Calculated properties

InGaZnO$_4$ quenched into the amorphous state at 270 K ps⁻¹, O atom (bonded to 3 In and 1 Zn; 3.06 Å from the defect) at an O vacancy (charge 0; the missing O was bonded to 1 In, 1 Ga and 1 Zn; nearest metals Zn at 1.3 Å, Ga at 2.0 Å, In at 2.4 Å, Ga at 3.2 Å and Ga at 3.5 Å); r2SCAN meta-GGA (remark: such values missed their lab check; a learned potential made the glass); nuclear quadrupole coupling constant C_Q of ¹⁷O 2.00 MHz; asymmetry η$_Q$ of the quadrupole coupling tensor 0.73